rev-vdW-DF2 run on AbC AcB structure of the antiparallel (AP) bilayer with MgBr2 above ZrSe2, stacking notation starts at the bottom, capitals mark anions, common in-plane lattice imposed on the layers (remark: not checked against measurements) finished: E_VBM − E_vac (top side) = -5.666 eV, energy of the conduction band bottom with the top-side vacuum level set to zero = -5.177 eV
RPBE//rev-vdW-DF2 run on reaction Al(C2H5)3* → Al(C2H5)2* + C2H5* on the Al termination of θ-CuAl2(001) precovered by hfac at 2.2 per nm², 1.83 nm² cell, hfac: hexafluoroacetylacetonate (remark: the barrier may be too high, as the path starts above the reactants' lowest state; the surface itself rearranges; counts from the reactant's rearranged layer; the top may be too high, as its layer is in a higher form than the reactant's; the search may have missed a lower arrangement of the layer; only an estimate, as no saddle converged; it binds differently on the clean surface; the clean surface's cell may differ in width) finished: change in apparent activation energy relative to the clean surface, both measured from the gas phase = 0.64 eV
harmonic transition-state theory on rev-vdW-DF2 run on loss of one H atom from adsorbed CH3OH to the Mo(321) surface, leaving CH2OH* and H*, at a CO precoverage of 9.0 per nm², cell cross-section 1.11 nm^2 (remark: this method missed its lab check on clean surfaces' barriers; the layer rearranges into a higher form than its reference, and a lower one may exist; the layer has a lower arrangement that the search missed; the search may have missed a lower arrangement of the layer) finished: log₁₀(k_−1/s⁻¹), reverse step, per site with θ = 1 for each reacting adsorbate, T = 300 °C = 4.5
HSE06 (partly with r²SCAN force constants) + T-matrix run on 4H-SiC, Al atom occupying a C lattice site (AlC), 4H, Al_C(h) in an off-center, vacancy–interstitial-complex-like geometry, charge +4, 1 unpaired electron (remark: not checked against measurements; the defect's scattering is probably a little low; a charged defect's resonance can depend on the cell's size; leaves out scattering by the defect's spin or reorientation; rough, as its electronic state depends on the k-points) finished: lowest resonance frequency in phonon scattering from the phase shifts, including broad resonances = 4.7 THz
rev-vdW-DF2 run on monolayer penta-PdS2 (free-standing) containing F_S (remark: not checked against measurements) finished: formation energy for q = 0, chemical potentials from F2 gas and α-S = -0.62 eV
B2GP-PLYP-D3(BJ)//ωB97X-D3(BJ) run on gas-phase dissociative electron attachment e⁻ + CoF(iPr-amd) → CoF + iPr-amd⁻, iPr-amd: N,N'-diisopropylacetamidinato (remark: not checked against measurements; a ground state's spin is unsure) finished: thermodynamic threshold energy at 0 K = 2.42 eV
ωB97M-V/SMD//B3LYP-D4 run on H3PO4-mediated Si–N bond breaking with H3O⁺ participation in the SiF3-N(SiH3)2 cluster model of SiN_x in aqueous media, associative route in 1 M pre-associated etchant with 3 extra explicit solvent waters (remark: this method missed its lab check) finished: Gibbs free energy of the reactant complex relative to the separated reactants at 25 °C = 35.3 kJ mol⁻¹, Gibbs free energy of the first transition state (Si-O bond formation) relative to the separated reactants at 25 °C = 39.2 kJ mol⁻¹, Gibbs energy change from the separated reactants to the first intermediate (adduct) at 25 °C = 27.0 kJ mol⁻¹, G_rel of the 2nd TS (H transfer, 25 °C, reference: reactants at infinite separation) = 43.6 kJ mol⁻¹, Gibbs free energy of the second intermediate (adduct) relative to the separated reactants at 25 °C = 23.6 kJ mol⁻¹, ΔG(separated reactants → Si-N cleavage TS3) at 25 °C = 37.8 kJ mol⁻¹
rev-vdW-DF2//r²SCAN+rVV10 run on Co(0001) with a single adatom, reaction Co(hfac)* + Hhfac(g) → Co(hfac)2* + 0.5 H2(g) at the added Co atom (originally bonded to 3 Co), 1.31 nm^2 surface supercell (remark: not checked against measurements; a state may be metastable; crowded by its periodic images) finished: ligand-uptake reaction energy = -2.00 eV
r²SCAN ΔSCF on r²SCAN+rVV10 geometries run on O-precovered Ru(0001) (0.25 ML, hcp sites, 2×2), W atom (bonded to O and 4 Cl, and to O of the surface) of intact adsorbed WOCl4, surface coverage 0.99 nm⁻² (remark: not checked against measurements; at best metastable, as a reacted form is lower; less sure for a transition metal in a compound) finished: ΔBE(W 4f7/2) vs. W bonded to O and 4 Cl in WOCl4(g) (adsorbate-free surface work function added) = -4.35 eV, initial-state part of the W 4f7/2 shift (relative to W bonded to O and 4 Cl in gaseous WOCl4, after adding the adsorbate-free surface's work function) = -1.17 eV, final-state (screening) part of the W 4f7/2 shift (relative to W bonded to O and 4 Cl in gaseous WOCl4, after adding the adsorbate-free surface's work function) = -3.18 eV
r²SCAN+rVV10 run on Y2O3 (bixbyite), (111) surface, no adsorbates, reaction Y(SCH3)3* + 3 H* (on O) → Y vacancy holding 3 H + Y(SCH3)3(g) at a top Y atom (originally bonded to 5 O), 1.94 nm^2 surface supercell (remark: not checked against measurements; a state may be metastable) finished: etch product desorption energy = 7.26 eV
HISS run on carbon on the oxygen site with added hydrogen near the interface of a-Al2O3 on a-InGa3Zn2O8, 1.8 Å from interface 1 on the amorphous InGa3Zn2O8 side (remark: one site in one model; a metastable level in HSE06; includes a wider rearrangement of the stack; its depth differs with its charge; the same calculation in HSE06 missed its lab check) finished: trap energy ET − EV for the +2/+1 transition, with respect to the a-InGa3Zn2O8 valence band = 2.40 eV
r²SCAN+rVV10 run on (-111) surface of monoclinic HfO2, hydroxylated with 2.3 terminal and 2.3 bridging OH plus 2.3 H2O per nm², reaction O-H* + AlCl3 → O-AlCl2* + HCl (first ligand exchange), slab area 1.31 nm² per cell (remark: other bonds change too) finished: saddle-point distance R(H···Cl) of the bond formed in the reaction = 1.50 Å, saddle-point distance R(Al···O) of the bond formed in the reaction = 1.92 Å, saddle-point distance R(O···H) of the bond broken in the reaction = 1.29 Å, saddle-point distance R(Al···Cl) of the bond broken in the reaction = 3.34 Å, lower bound on the magnitude of the unstable-mode frequency at the transition state = 259 cm^-1